tetragonal SrPbP in No. 129, at 1.5 GPa by N12 → mean atomic volume 28 Å^3/atom
tetragonal Sr₂LuAgF₈ in No. 139 by r²SCAN → mean atomic volume 15 Å^3/atom